- hexagonal nickel dichloride (P63mc), 2D sheet, 1-layer: HISS calculated E_gap 5.1 eV [measured: bulk NiCl2 (phase not stated): band gap 4.7 eV (charge-transfer gap)]
- AgAsO3 (C2/m), (110) surface, 12.2 Å film: HSE calculated E_gap 2.3 eV
- orthorhombic BiCaCu (Pnma), (010) surface, 6.9 Å slab: r²SCAN calculated E_gap 0.3 eV
- Ga6NP4As (R3): B3PW91 calculated E_gap 1.6 eV